Calculated properties

Formula & Theory & Remark & top zone-centre optical mode [1/cm] \\
\hline
zinc-blende Sn$_{0.5}$Ge$_{0.5}$ & GFN1-xTB (tight binding) & without LO-TO splitting & 229 \\